First-principles data

ωB97X-D3(BJ) gives the gas-phase abstraction Rh(acac)3 + H → Rh(CH3C(O)CHC(CH2)O)(acac)2 + H2 (acac: acetylacetonate) a net atomic charge of Rh in the first product by Hirshfeld partitioning of 0.56 e, a length of the hydrogen–hydrogen bond formed in the second reaction product of 0.76 Å and an order of the new H–H bond in the second reaction product from Mayer analysis of 1.00. ωB97X-D3(BJ) predicts that the gas-phase abstraction Rh(cod)Cp + H → Rh(cyclo[CH2CH2CHCHCH2CHCHCH])Cp + H2 (cod: 1,5-cyclooctadiene) has a net atomic charge of Rh in the first product by Hirshfeld partitioning of 0.35 e, a length of the hydrogen–hydrogen bond formed in the second reaction product of 0.76 Å and an order of the new H–H bond in the second reaction product from Mayer analysis of 1.00.